Formula, Space group, System, Theory, Result
K2TaNbO6, "Amm2, no. 38", "biaxial ε∥ = -1.5%, (001) plane", hybrid DFT (HSE06), computed smallest valence-to-conduction band gap at the same k-point 3.422 eV
Sb2SeTe2, -, two-dimensional crystal, DFT (PBE), computed smallest valence-to-conduction band gap at the same k-point 0.874 eV
Fe2Co3Pd3, "P4mm, no. 99", -, EAM (force field), C44 95.43 GPa
CdZn5O6, "P3m1, no. 156", "biaxial ε∥ = +1%, (0001) plane", DFT (PBE), lattice parameter a 3.364 Å; unit cell dimension c 16.22 Å; D_calc 5.591 g/cc; mean nearest-neighbour distance 2.018 Å; shortest center-to-vertex distance in the Cd coordination polyhedron 2.171 Å; maximum distance from Cd to its first-shell neighbors 2.253 Å